compound & space group & system & theory & E_vac − EF [eV] \\
\hline
Fe5B2 & Cmmm & (111) surface, ending in B over Fe & DFT-r2SCAN & 5.0 \\
Ca8Ga2Al & C2/m & (100) surface, ending in half a plane of Ca over Ca and Al & DFT-r2SCAN & 2.6 \\
Eu2Os3B5 & C2 & (20-1)-oriented surface, terminated by B over Eu & DFT-r2SCAN & 3.0 \\
Hf2ZrN2 & R-3m & (0001) surface, ending in Hf over N & DFT-r2SCAN & 4.7 \\